First-principles data

p-OSG (SiCOH) with 2 CH3 per 3 Si (cell composition Si<sub>27</sub>C<sub>18</sub>O<sub>45</sub>H<sub>54</sub>), reaction Si-O + HF → Si-F + H-O of one molecule with one Si-O bond, attack at the Si of one SiO3C1 unit, 1.64 Å bond picked for low saddle-point energy, leaving O shared by 2 Si with a bridging angle of 128°; r2SCAN+rVV10 (remark: the glass is a bond-switching model); zero-point correction to the energy of the molecule beside the bond before it reacts (relative to the free gas and the empty glass) 0.08 eV; zero-point correction to the transition-state energy (relative to the free gas and the empty glass) 0.01 eV; zero-point correction to the reaction energy (from the free gas and the empty glass) 0.08 eV